DFT results

formula	space group	system	theory	remark	result
GaLiSSe	-	two-dimensional structure	PBE	doubtful	electron work function 5.82 eV
Cr3GaO	Pm-3m	at a pressure of 15 GPa	vdW-DF-cx	-	average volume per atom 10.4 A^3/atom
BaP2Pd2	P4/mmm	at a pressure of 2 GPa	r2SCAN	-	average volume per atom 20.5 A^3/atom
C4PbSi3	Amm2	ordered, space group Imm2	GFN1-xTB (tight binding)	-	average volume per atom 12.5 A^3/atom